DFT results

Crystal; System; Functional; Remark; Energy of the adsorbed products relative to the separated reactants, with surface annealing [eV]
clean (0001) facet of Ru; reaction MoCl5 → MoCl4* + Cl*, cell footprint 1.01 nm²; r2SCAN+rVV10; not checked against measurements; -6.77